DFT results

| formula | symmetry | theory | ΔHf [eV per atom] |
|---|---|---|---|
| Sc3Cu2Hg4 | P-6, #174 | DFT-r2SCAN | -0.34 |